DFT results

When rock-salt PbSe [Fm-3m] (+6.75% shear strain between [110] and [001]) is calculated with rVV10, the lowest Γ-point phonon frequency excluding acoustic modes (imaginary reported as negative) is 17.92 cm^-1. We ran PET-MAD-S 1.6 (machine-learned potential) on LaAu4Ag2 intermetallic [I4/mmm, No. 139] and found that its formation energy is -0.47 eV atom⁻¹. When MoAgNi2 intermetallic [Pmm2, No. 25] is calculated with PBEsol, the calculated bandgap is 0.00 eV. When ordered Hf0.5Zr0.5B [P4/mmm, No. 123] is calculated with optB88-vdW (remark: doubtful: it includes the strain energy of another functional's geometry), the formation energy is -0.47 eV atom⁻¹.